Calculated properties

r2SCAN meta-GGA run on VAl3 (space group #139), D022 structure, in tension along [110], other stresses relaxed finished: length of the most stretched V–Al bond at 0% tensile strain = 2.646 Å, length of the most stretched V–Al bond at 1% tensile strain = 2.672 Å, length of the most stretched V–Al bond at 2.5% tensile strain = 2.712 Å, length of the most stretched V–Al bond at 5% tensile strain = 2.778 Å, length of the most stretched V–Al bond at 7.5% tensile strain = 2.844 Å, length of the most stretched V–Al bond at 10% tensile strain = 2.911 Å